Compound  Case  Functional  Remark  Result
amorphous 3:2:1 indium-gallium-zinc oxide  O atom (bonded to 1 In, 1 Ga and 1 Zn; to 2 In, 1 Ga and 1 Zn without the defect; 2.85 Å from the defect) at an O vacancy (charge 0; the missing O was bonded to 3 In and 1 Ga; nearest metals In at 1.4 Å, Ga at 2.1 Å, In at 2.3 Å, In at 2.6 Å and Zn at 3.3 Å)  HSE06 on r²SCAN geometries  such values missed their lab check; a learned potential made the glass; it may ionize in a larger cell; the sign means little, as η is near 1  oxygen-17 quadrupolar coupling C_Q 4.51 MHz
wurtzite Al0.75Sc0.25N with Mg on 12.5% of the cation sites and compensating vacancies on 4.17% of the N sites  stress-free, one quasi-random Al30Sc12Mg6N46 cell  HSE06  the same calculation in r2SCAN+rVV10 missed its lab check  thickness-mode electromechanical coupling coefficient kt² 23.1 %
Si-doped polar orthorhombic HfO2 (Pca2₁) with Si on 3.12% of cation sites  stress-free, one quasi-random Hf31SiO64 cell, uniform polarization reversal with the polar and spacer layers swapping roles  r²SCAN+rVV10  not checked against measurements; another path to the same state is lower  polarization reversal barrier 63.4 meV per formula unit
the gas-phase dissociative electron attachment e⁻ + TeCl4 → TeCl3 + Cl⁻  -  ωB97M-V//ωB97X-D3(BJ)  not checked against measurements  minimum energy thermochemically required for the reaction at 0 K -1.12 eV
monoclinic O2Zr  boron at the zirconium position, charge -1, B relaxed off the site, like an interstitial beside a vacancy  PBEsol  -  on-site spring constant k_min of boron in the most compliant direction 14.8 eV/Å²; intermediate principal value of the onsite force-constant tensor Φ_ii of the boron atom 38.6 eV/Å²; maximum principal value of the onsite force-constant tensor Φ_ii of the boron atom 51.5 eV/Å²
amorphous 10:1:1 indium-gallium-zinc oxide  In atom (bonded to 6 O; to 5 O without the defect; 3.88 Å from the defect) at an O vacancy (charge 0; the missing O was bonded to 3 In; nearest metals In at 1.9 Å, In at 2.0 Å, In at 2.3 Å, In at 3.5 Å and In at 3.8 Å)  HSE06 on r²SCAN geometries  such values missed their lab check, which had only other elements; a learned potential made the glass; it may ionize in a larger cell  nuclear quadrupole interaction constant C_Q(¹¹⁵In) -134 MHz
2H-AlN  boron at the nitrogen position, charge -2, no free-carrier scattering, 1e20 defects/cm³  PBEsol (partly with r²SCAN force constants) + T-matrix and Boltzmann transport  the same calculation in r2SCAN missed its lab check on dopants that give free carriers; the change in the bonds probably reaches beyond the atoms calculated  mean rate of pure mass-difference scattering of phonons by defects at 2 THz 0.0018 ns⁻¹; mean rate of pure mass-difference scattering of phonons by defects at 3 THz 0.0089 ns⁻¹; mean rate of pure mass-difference scattering of phonons by defects at 4 THz 0.028 ns⁻¹; mean rate of pure mass-difference scattering of phonons by defects at 6 THz 0.16 ns⁻¹; mean rate of pure mass-difference scattering of phonons by defects at 8 THz 0.62 ns⁻¹; mean rate of pure mass-difference scattering of phonons by defects at 12 THz 0.40 ns⁻¹
amorphous SiO2 with 4.1 OH per nm²  reaction O-H* + Ru(EtCp)2 → O-Ru(EtCp)* + EtCpH (Ru(EtCp)2 = bis(ethylcyclopentadienyl)ruthenium) at a full inhibitor layer of benzotriazole (bound by benzotriazole + OH* → C6H4N3* + H2O; 2.1 per nm²), less one molecule per cell,, 1.45 nm² cell, gas at 10 Pa  transition-state theory on r²SCAN+rVV10  not checked against measurements; one patch of a glass that a learned potential made; the product can fall back, so it assumes a further step that takes 1 s; the reference layer relaxed to a lower form; the slab has a lower form; with estimated vibrations  log₁₀ of the net reaction rate per surface site (s⁻¹) at 150 °C, side reactions ignored -15.7; log₁₀ of the net reaction rate per surface site (s⁻¹) at 250 °C, side reactions ignored -13.3; log₁₀ of the net reaction rate per surface site (s⁻¹) at 350 °C, side reactions ignored -11.0